DFT results

Q: What does hybrid DFT (HSE06) give for Na2AlScTe4 (#10)?
A: The theoretical E_g^dir is 0.945 eV.

Task: estimate the DFT-PBEsol result for Au2MgSiSeTe3 (#1).
Answer: theoretical E_g^dir 1.075 eV

Q: What does DFT-PBEsol give for ordered Y2Hf0.5Zr1.5O7 (#166) ((0001) in-plane biaxial strain of -1.5%)?
A: The theoretical E_g^dir is 2.763 eV.

Task: estimate the DFT-PBEsol result for ordered Mg0.25Zn0.75S0.75Te0.25 (#156).
Answer: theoretical E_g^dir 0.315 eV

Q: What does TASK give for wurtzite MgTe (#186) (under +3.6% shear between [1-100] and [11-20])?
A: The theoretical E_g^dir is 4.716 eV.
In experiments on unstrained MgTe (β, wurtzite, P63mc), the band gap is 3.49 eV (direct).

Task: estimate the DFT (LDA) result for C10H6O6 (#15) (at 3 GPa).
Answer: theoretical E_g^dir 2.267 eV

Task: estimate the DD-RSH-CAM result for thiourea (CH4N2S) (Pnma) (at 4.5 GPa).
Answer: theoretical E_g^dir 5.569 eV

Task: estimate the DFT (LDA) result for CH5NS2 (Pc) (at 4 GPa).
Answer: theoretical E_g^dir 1.091 eV

Task: estimate the SCAN result for SrOs2O6 (P63/mcm) (remark: doubtful: the gap is so narrow that the bands may be crossed or inverted).
Answer: theoretical E_g^dir 0.065 eV

Q: What does sX-LDA give for GaAl5P5As (#156) ((0001) in-plane biaxial strain of -3.6%)?
A: The theoretical E_g^dir is 2.380 eV.

Task: estimate the DFT (r2SCAN) result for YCuSnS3 (#11).
Answer: theoretical E_g^dir 1.761 eV

Task: estimate the hybrid DFT (HSE06) result for ordered PdTe0.5Se0.5S (#1) ((001) in-plane biaxial strain of +0.5%).
Answer: theoretical E_g^dir 1.406 eV

Task: estimate the GW (G₀W₀@r2SCAN) result for Na3Ag3Bi2 (#166).
Answer: theoretical E_g^dir 0.721 eV and median optical excitation energy 2.036 eV

Task: estimate the hybrid DFT (HSE06) result for Ge2As2Te5 (#164) (ε_[0001] = +1%, uniaxial).
Answer: theoretical E_g^dir 0.649 eV

Task: estimate the DFT (r2SCAN) result for In2Al5P5As2 (#160).
Answer: theoretical E_g^dir 2.064 eV

Task: estimate the evGW@r2SCAN result for cubic K3AlF6.
Answer: theoretical E_g^dir 11.86 eV

Task: estimate the LC-ωPBE result for BeCd3Te4 (#121) (under +1.12% shear between [100] and [001]).
Answer: theoretical E_g^dir 6.362 eV

Q: What does DFT (r2SCAN) give for ordered Li2Si0.5Ge0.5S3 (#1)?
A: The theoretical E_g^dir is 3.137 eV.

Q: What does hybrid DFT (HSE06) give for YbLa2O4I (#123) ((001) in-plane biaxial strain of +1%) (remark: 4f levels left out)?
A: The theoretical E_g^dir is 3.936 eV, the energy difference ΔE with respect to the unstrained lattice is 2.530 meV atom⁻¹ and the average in-plane stress (σ_xx + σ_yy)/2 (tensile > 0) is 1.976 GPa.

Task: estimate the hybrid DFT (HSE06) result for Pb2SeBr2 (#166) (-3.6% uniaxial deformation along [1-100], cell otherwise fixed).
Answer: theoretical E_g^dir 1.963 eV

Q: What does PBEsol+D3 give for C4H4Cl2 (#2) (at 4.5 GPa)?
A: The theoretical E_g^dir is 2.115 eV.

Task: estimate the B3LYP result for CuBiSeTe (#166).
Answer: theoretical E_g^dir 1.344 eV

Q: What does hybrid DFT (HSE06) give for ordered In0.2Ga0.8P0.4As0.6 (#44) (ε_[010] = -2%, uniaxial)?
A: The theoretical E_g^dir is 1.503 eV, the energy difference ΔE with respect to the unstrained lattice is 3.825 meV atom⁻¹ and the uniaxial tensile stress (negative in compression) is -2.561 GPa.

Task: estimate the hybrid DFT (HSE06) result for ZnSnSb2 (#122) (ε_[110] = +2.4%, uniaxial).
Answer: theoretical E_g^dir 0.367 eV
Measurements on unstrained ZnSnSb2 (chalcopyrite, I-42d) find a band gap of 0.4 eV (298 K).